First-principles data

[In(C$_3$H$_2$O$_4$)(H$_2$O)$_4$]+ in water (octahedral, singlet, ligand bound by 2 carboxyl O; ligand, in any protonation state: malonate) was studied in ωB97M-V/SMD//B3LYP-D4 with 12 explicit outer waters, where its net intrinsic atomic orbital charge of the outer-sphere water molecules equals 0.45 e.
Within r2SCAN+rVV10, a free-standing rutile (P42/mnm) GeO$_2$(001) slab with 13 cation layers (clean surface) (remark: not checked against measurements; the k-mesh can miss a band edge) is found to have a bulk-referenced electron affinity (average of the two surfaces) of 4.66 eV.
Within r2SCAN on HSE06 geometries, C in an interstitial position ($\mathrm{C_{i}}$) in zinc-blende Si$_{0.5}$Ge$_{0.5}$ (an ordered alloy, charge +1, spin 1/2, about C2v symmetry, nucleus: Si with 4 Ge at 2.38 to 2.40 Å, 6.94 Å from the atom with the most spin, mean of 4 alike) (remark: sensitive to the k-mesh) is found to have a net spin within the atom's Voronoi cell of 0.002 electrons.
the reaction SiF(NHSiH$_3$)$_3$ + NH$_3$ → SiH$_3$(NH$_2$) + SiF(NH$_2$)(NHSiH$_3$)$_2$ in aqueous solution (pure water as a continuum only, non-dissociated solutes at 1 mol/L) was studied in ωB97M-V/SMD//B3LYP-D4 (remark: checked against only a few measurements), where its ΔG$_{rxn}$ at 25 °C equals 8.3 kJ mol⁻¹ and its ΔE$_{rxn}$ (electronic) equals 18.1 kJ mol⁻¹.
a free-standing (100) film of 8 cation layers cut from tetragonal (P42/nmc) ZrO2 (indexed on a 3.6 × 3.6 × 5.2 Å cell, at -3% biaxial strain, bare) was studied in r2SCAN+rVV10 (remark: not checked against measurements; the film left that phase as it relaxed, and what it became depends on the search), where its (E$_{slab}$ − N·E$_{bulk}$)/(2A), with E$_{bulk}$ at the same strain as the slab equals 1.537 J m-2, its energy with respect to strain-free monoclinic bulk (P21/c) equals 546.0 meV per cation and its absolute difference in E$_{vac}$ between the top and bottom surfaces equals 0.00 eV.
Within RPBE//r2SCAN+rVV10, initially clean Ge(100)-p(2×2) with buckled dimers after adsorption of 0.8 HBr molecules per nm² (A = 1.28 nm² per surface cell) (remark: r2SCAN+rVV10 missed its lab check on level shifts) is found to have a change in vacuum level on surface modification, aligned to the potential in the slab interior of 0.26 eV.
a shorted capacitor of wurtzite Al0.67Sc0.33N (0001) between Al(111) electrodes (10 cation planes thick, ordered alloy with zigzag chains of the rarer cation, fcc Al strained to fit the film, abrupt single-domain model) was studied in PBEsol on r2SCAN+rVV10 geometries (remark: the same calculation in HSE06 missed its lab check; an electrode reconstructed), where its n-type Schottky barrier with polarisation pointing away from the interface equals 0.72 eV, its n-type Schottky barrier with polarisation pointing towards the interface equals 0.85 eV, its hole Schottky barrier height with polarization pointing away from the interface equals 2.13 eV and its Schottky barrier for holes Φ$_{Bp}$ (P toward the contact) equals 2.00 eV.
the reaction cyclo[CH(O)CHCHCHCH]* → CHCHCHCHCHO* on Ni(111) was studied in optB88-vdW//rev-vdW-DF2 (remark: the same calculation in rev-vdW-DF2 missed its lab check), where its activation energy (E$_a$) relative to the adsorbed reactant state equals 0.66 eV.
an isolated system of one neutral carbon atom and one neutral hafnium atom (lowest-energy state found, with respect to the isolated atoms) was studied in scalar-relativistic MP2 (remark: not checked against measurements; lacks spin-orbit coupling, which matters here; less sure, as one determinant describes the pair poorly), where its V(r = 1.1 Å) equals 20.80 eV.
C in an interstitial position ($\mathrm{C_{i}}$) in monoclinic hafnium oxide (space group P2$_1$/c) (M$_{tot}$ = 1 μ_B at q = -3, M$_{tot}$ = 0 μ_B at q = -4, metastable state at q = -4) was studied in HISS + one-dimensional multiphonon theory with HSE06 coupling (remark: one charge is never the lowest (negative U); the same atoms are lower as another defect; the repulsion is overstated; such values missed their lab check badly, and real capture can be far faster), where its direct non-radiative multiphonon capture cross-section for electrons at 300 K, defect initially in charge state -3 equals 4.1e-20 cm².
*CH$_3$NH$_2$ → *CH$_3$NH + *H over Mo(321) was studied in harmonic transition-state theory on r2SCAN+rVV10//rev-vdW-DF2 (remark: the same calculation in rev-vdW-DF2 missed its lab check on barriers), where its log10 of the forward rate coefficient in s⁻¹ at 200 °C equals 7.5, its log10 of the forward rate coefficient in s⁻¹ at 300 °C equals 8.4, its log10 of the forward rate coefficient in s⁻¹ at 400 °C equals 9.1, its log₁₀(k_−1/s⁻¹), reverse step, per site with θ = 1 for each reacting adsorbate, T = 300 °C equals -4.5 and its log10 of the fraction of gas-phase collisions with the surface that lead to reaction at 300 °C equals 0.0.
Within ωB97M-V//ωB97X-D3(BJ), gaseous HfCl2(NEtMe)⁻ (anion of: dichloro(ethylmethylamido)hafnium) is found to have a 2S+1 (ground state) of 1.
The reaction HfCpCl3 → Hf(C5H5)Cl2* + Cl* (HfCpCl3 = trichloro(cyclopentadienyl)hafnium) on amorphous Ta2O5 with 4.7 OH per nm² (1.27 nm² cell) was studied in optB88-vdW//r2SCAN+rVV10 (remark: not checked against measurements; one patch of a glass that a learned potential made; the slab has a lower form), where its ΔE, separated reactants → adsorbed products equals -1.73 eV.
Within LAK on r2SCAN geometries, a Ga atom (bonded to 4 O; 3.31 Å from the defect) at an O vacancy (charge 0; the missing O was bonded to 4 Zn; nearest metals Zn at 1.4 Å, Zn at 1.9 Å, Zn at 1.9 Å, Ga at 3.3 Å and Zn at 3.5 Å) in non-crystalline Ga-Zn oxide of metal composition Ga:Zn = 1:5 (remark: such values missed their lab check; a learned potential made the glass; the sign means little, as η is near 1) is found to have a ⁷¹Ga quadrupole coupling C_Q (eQV_zz/h) of -16.9 MHz.
Hf at a substitutional site ($\mathrm{Hf_{Ru}}$) in ruthenium (space group P6$_3$/mmc) was studied in DFT (r2SCAN) (remark: not checked against measurements), where its dissolution energy of Hf, referenced to bulk Hf equals -0.70 eV.
Within HSE06 on r2SCAN geometries, an O atom (bonded to 1 In, 1 Ga and 1 Zn; to 2 In, 1 Ga and 1 Zn without the defect; 3.46 Å from the defect) at an O vacancy (charge +2; the missing O was bonded to 3 In and 1 Zn; nearest metals In at 2.4 Å, Zn at 2.5 Å, In at 2.6 Å, In at 2.6 Å and In at 3.4 Å) in amorphous In-Ga-Zn oxide (In:Ga:Zn = 2:1:1) (remark: such values missed their lab check; a learned potential made the glass) is found to have a ¹⁷O quadrupole coupling constant (C_Q) of 5.15 MHz.
gaseous SiO(OH)2 (name: dihydroxooxosilicon) was studied in ωB97M-V//ωB97X-D3(BJ), where its O 2p weight in the excess-electron MO of the relaxed anion equals 28 %, its Si 3s weight in the excess-electron MO of the relaxed anion equals 27 %, its Si 3p weight in the excess-electron MO of the relaxed anion equals 24 %, its proportion of the added electron's orbital lying outside the occupied shells of the free atoms at the optimized anion geometry equals 14 % and its root-mean-square radius of the excess electron's orbital at the optimized anion geometry equals 1.9 angstrom.
An O atom (bonded to 2 Ga and 1 Zn; 2.99 Å from the defect) at an O vacancy holding one H (charge +1; as H on metal; the missing O was bonded to 2 In and 2 Zn; nearest metals Zn at 1.8 Å, In at 2.1 Å, In at 2.5 Å, Zn at 2.6 Å and In at 3.1 Å) in amorphous In-Ga-Zn oxide (In:Ga:Zn = 3:1:2) was studied in HSE06 on r2SCAN geometries (remark: such values missed their lab check; a learned potential made the glass), where its ¹⁷O quadrupole coupling constant (C_Q) equals 5.50 MHz.
Within r2SCAN with semicore states, an O atom (bonded to 2 In and 1 Ga at 1.85 to 2.25 Å) in amorphous 4:1:1 indium-gallium-zinc oxide (pristine, quenched model 3) (remark: such values missed their lab check; a learned potential made the glass) is found to have a ¹⁷O quadrupole coupling constant (C_Q) of 5.63 MHz.
Mo$_2$CoB$_2$ (space group Immm) (lattice parameters a < b < c) was studied in r2SCAN + Boltzmann transport with electron-phonon scattering (remark: this method missed its lab check), where its electron-phonon resistivity at 295 K along [100] equals 20.3 uOhm cm, its phonon-limited electrical resistivity along b at 295 K equals 15.9 uOhm cm, its ρ$_c$(295 K), phonon-limited equals 26.9 uOhm cm, its resistivity due to phonon scattering at T = 295 K (1/σ$_{avg}$, with σ averaged over directions) equals 20.1 uOhm cm and its electron mean free path at 295 K, ρλ/ρ$_{ph}$ equals 5.20 nm.
Within HSE06 on r2SCAN+rVV10 geometries, zirconium substituted on the hafnium site at the 180° domain wall on (010) in ferroelectric Pca2_1 Hf$_{0.5}$Zr$_{0.5}$O$_2$ (Pbca-type DW (tetragonal-mode reversal, no polar-layer shift), alternating (001) cation planes, charge state 0, defect site (0, 0, 0) of the nonpolar parent, 53 Å² of DW per defect, DW migration with O crossing the cation plane) (remark: not checked against measurements) is found to have an E$_a$ for the wall step through the defect, easier direction of 0.848 eV, an energy barrier for the DW to step through the point defect, hard direction of motion of 0.853 eV, an overall energy barrier for the domain wall to pass the defect, easier direction of 0.854 eV, a highest overall energy barrier for domain-wall motion past the defect in the harder direction of 0.855 eV and a ΔE‡ for motion of the undefected domain wall, same area of wall of 0.849 eV.
the reaction CH2CHCHC* → CHCHCHC* + H* on Co/Si-terminated CoSi(100) was studied in rev-vdW-DF2, where its TS C···H distance (bond cleavage) equals 1.61 angstrom, its transition-state imaginary-mode wavenumber with immobile slab atoms, sign dropped equals 767 cm^-1, its net adsorbate charge at the transition state from Bader analysis equals -2.22 e and its ZPVE correction to the forward barrier height equals -0.13 eV.
perovskite SrTiO$_3$:Cd (1 Cd_Sr per 4 f.u.) (stress-free, space group Cm) was studied in r2SCAN+rVV10 (remark: not checked against measurements), where its maximum displacement d$_{max}$ of O from its ideal site equals 0.46 angstrom.
the Mn–Mn pair (neutral atoms, isolated) (lowest state found, V(r)/(Z_1Z_2e²/4πε_0r)) was studied in scalar-relativistic r2SCAN (remark: not checked against measurements), where its φ(r = 1.8 Å) equals 0.000316, its φ(r = 2 Å) equals 0.000172, its φ(r = 2.2 Å) equals 4.12e-07 and its φ(r = 2.4 Å) equals -0.000126.